Calculated properties

(2×2)-O/Ru(0001) (0.25 ML, hcp hollow), F atom (bonded to Ti, and to Ru of the surface; one of 2 alike) of intact adsorbed TiF4, adsorbate coverage of 0.99 per nm² / r2SCAN+rVV10 (remark: a bond of the surface opens) / bond length F-Ti 1.98 Å / bond length F-Ru (to the surface) 2.09 Å / height above the adsorbate-free surface's top heavy atom 0.9 Å